compound	system	method	remark	O 1s core-level binding energy (CLBE, from the surface's pre-adsorption vacuum level, aligned to one measured peak) [eV]	XPS chemical shift of O 1s from the substrate component [eV]	O 1s XPS shift due to initial-state effects, measured from the substrate's own peak [eV]	ΔBE_final(O 1s) vs. substrate peak [eV]
α-cristobalite SiO2 (101) with silanol number αOH = 4.9 nm⁻² (single silanols)	O atom (in C2H6GaO3; bonded to O and C) of the adsorbed product of the step O-GaMe2* + O3 → O-GaMe(CH2-OOOH)* (earlier: GaMe3 binds at O-H and loses Me as CH4), coverage 0.61 per nm²	r2SCAN ΔSCF on r2SCAN+rVV10 geometries	its lab check passed, but had no case like this; the product may have lower forms	539.16	1.19	1.55	-0.36